DFT results

Compound & Symmetry & Theory & Remark & YPtBi–ScPtBi mixing energy (F-43m endmembers as reference) [meV atom⁻¹] \\
\hline
Bi2 Pt2 Sc1 Y1 & P-4m2, tetragonal & PBE & doubtful: it includes the strain energy of another functional's geometry & 8.254 \\